Relaxed structures from a DFT study of the aqueous cleavage of the Si-O bond of Si(OSiH3)2(SiH3)-OSiH3 (a cluster model of silicon's native oxide) by H3PO4; 3 further explicit waters

They can include metastable forms and fragments. Learned potentials proposed many of the starting structures.

The reactants' complex (21 H, 10 O, 1 P and 5 Si atoms, singlet), relaxed in B3LYP-D4 in a continuum of water:
37
pbc="F F F"
Si -3.172 0.536 -1.537
O -1.616 0.082 -1.13
Si -0.175 -0.269 -1.856
Si -0.394 -0.591 -4.158
O 0.824 0.99 -1.528
Si 2.438 1.272 -1.217
O 0.428 -1.586 -1.121
Si 0.199 -3.028 -0.35
O -0.605 0.534 3.797
P -0.551 0.812 2.341
O -1.2 2.186 1.975
O 0.881 0.877 1.711
O -1.354 -0.331 1.586
O -0.59 3.196 -0.313
O 2.524 -0.94 2.453
O 1.153 -1.343 4.754
H -4.079 -0.099 -0.558
H -3.276 2.01 -1.467
H -3.457 0.064 -2.911
H -0.968 0.622 -4.793
H -1.279 -1.753 -4.423
H 0.953 -0.855 -4.726
H 2.529 2.545 -0.473
H 3.009 0.155 -0.435
H 3.148 1.389 -2.512
H -1.23 -3.182 0.009
H 1.036 -3.045 0.87
H 0.614 -4.121 -1.258
H -1.469 -0.189 0.616
H -0.979 2.579 1.056
H 1.532 0.122 1.959
H -1.373 3.468 -0.818
H -0.176 2.483 -0.839
H 2.478 -1.743 1.911
H 2.121 -1.188 3.328
H 1.589 -1.003 5.55
H 0.487 -0.656 4.507

The products' complex (21 H, 10 O, 1 P and 5 Si atoms, singlet), relaxed in B3LYP-D4 in a continuum of water:
37
pbc="F F F"
Si -2.945 -2.91 0.479
O -2.058 -1.979 1.517
Si -1.179 -0.623 1.705
Si -0.995 -0.126 3.971
O -1.861 0.592 0.866
Si -1.802 1.538 -0.486
O 2.583 1.593 0.319
Si 1.947 2.024 1.787
O -0.371 -1.595 -1.227
P 0.806 -1.534 -0.306
O 2.042 -0.794 -0.755
O 1.317 -2.997 0.09
O 0.344 -0.89 1.084
O 2.204 2.784 -2.12
O 2.012 0.394 -3.031
O -0.38 -0.303 -3.57
H -2.096 -3.997 -0.059
H -4.062 -3.496 1.257
H -3.486 -2.083 -0.623
H -0.177 -1.167 4.645
H -2.355 -0.116 4.569
H -0.366 1.202 4.176
H -2.693 0.969 -1.522
H -2.277 2.889 -0.107
H -0.416 1.619 -0.994
H 0.485 2.254 1.698
H 2.21 0.982 2.809
H 2.613 3.29 2.169
H 2.333 2.506 -1.179
H -0.465 -0.83 -2.729
H 0.607 -3.628 0.3
H 2.386 0.682 -0.033
H 1.354 3.253 -2.133
H 1.059 0.177 -3.364
H 2.081 -0.12 -2.149
H -0.451 -0.946 -4.293
H 2.048 1.385 -2.76

An intermediate (21 H, 10 O, 1 P and 5 Si atoms, singlet), relaxed in B3LYP-D4 in a continuum of water:
37
pbc="F F F"
Si -1.122 1.411 2.433
O -0.157 0.734 1.248
Si -0.416 -0.73 0.45
Si 0.479 -2.728 1.273
O -2.017 -0.903 1.095
Si -3.146 -1.86 1.781
O -0.971 -0.524 -1.13
Si -2.545 -0.363 -1.655
O 2.473 -2.029 -2.001
P 2.136 -0.525 -1.579
O 1.093 0.015 -2.662
O 1.405 -0.524 -0.242
O 3.412 0.233 -1.659
O 1.346 2.64 0.225
O 0.813 2.824 -2.273
O 3.814 2.105 0.194
H -0.359 2.586 2.913
H -1.327 0.471 3.557
H -2.421 1.868 1.893
H -0.489 -3.527 2.075
H 1.656 -2.45 2.139
H 0.937 -3.584 0.144
H -3.212 -3.186 1.115
H -4.468 -1.196 1.651
H -2.86 -2.071 3.224
H -3.329 -1.594 -1.406
H -2.437 -0.142 -3.116
H -3.206 0.803 -1.03
H 1.73 -2.655 -1.939
H 0.177 -0.165 -2.307
H 0.843 1.846 0.588
H 2.366 2.431 0.273
H 1.099 2.734 -0.77
H 0.891 1.899 -2.588
H -0.103 3.085 -2.457
H 4.137 1.705 1.016
H 3.777 1.366 -0.473

A reactant or product on its own (11 H, 6 O, 1 P and 4 Si atoms, singlet), relaxed in B3LYP-D4 in a continuum of water:
22
pbc="F F F"
O 3.248 -1.069 0.487
P 1.808 -1.359 0.517
O 1.113 -1.575 -0.892
O 1.539 -2.646 1.393
O 0.905 -0.229 1.114
Si -0.221 0.876 0.535
Si -0.575 2.46 2.199
O -1.565 0.041 0.178
Si -2.273 -1.402 -0.211
O 0.398 1.543 -0.807
Si 0.658 1.404 -2.436
H 1.565 -2.185 -1.502
H 0.609 -2.933 1.457
H -1.605 3.426 1.74
H 0.694 3.178 2.474
H -1.043 1.782 3.434
H -3.696 -1.322 0.185
H -2.163 -1.632 -1.669
H -1.599 -2.495 0.53
H 0.469 2.745 -3.033
H 2.044 0.941 -2.671
H -0.31 0.448 -3.021
